First-principles data

GGA-PBEsol predicts that tetragonal Fe₄ZnB₄ (P4̄m2, #115) has a PBEsol orientation-averaged coefficient of linear thermal expansion α at 300 K in the full quasiharmonic approximation of 9.2 ppm/K and a proportion of the positive thermal expansion contribution cancelled by negative-Grüneisen phonons at 300 K in PBEsol of 0.0 %.
r²SCAN predicts that orthorhombic LuReB<sub>2</sub> (Pnma, No. 62) has a calculated VBM–CBM gap of 0.0 eV.